Computed values

* ZnMnBr₄ (space group P2/m, No. 10), isolated sheet, number of layers: 2: rev-vdW-DF2 maximum atom-resolved spin moment 4.387 Bohr magnetons
* TiZrO₄ (110) surface (space group C2/m, No. 12), 7.4 Å thin film: LDA (remark: doubtful: it includes the strain energy of another functional's geometry) surface energy 0.92 J m⁻²
* Al₂In₃AsSb₄ (space group Cm, No. 8), In-site Pb (PbIn) (site 2 of 3), sublattice concentration 1/9: PBEsol+D3 (remark: doubtful: it includes the strain energy of another functional's geometry) energy of substitution 0.84 eV
* SnTiBa₂O₆ (space group Pmm2, No. 25), Ti-site Fe (FeTi), sublattice concentration 1/4: r2SCAN+rVV10 total spin magnetic moment of the cell 4 Bohr magnetons, maximum atom-resolved spin moment 2.980 Bohr magnetons
* CdI2-type HfSe₂, isolated sheet, number of layers: 4: PBE+D3(BJ) valence band maximum below the vacuum level 5.43 eV
* cubic SnNb₃, neutral C at an interstitial site (Cᵢ), 32-atom simulation cell: r2SCAN (remark: doubtful) density of states within about 0.4 eV of the Fermi energy 0.821 states/eV per atom
* antifluorite Na₂Se (110) surface, 9.7 Å thin film: PBE surface energy 0.33 J m⁻²
* ScGe₂SbTe₅ (space group P3m1, No. 156), neutral Te monovacancy (VTe) (next to 6 Ge), 36-atom simulation cell: rev-vdW-DF2 average outward relaxation of the first-neighbor shell around the defect -0.103 Å, maximum host-atom displacement 0.182 Å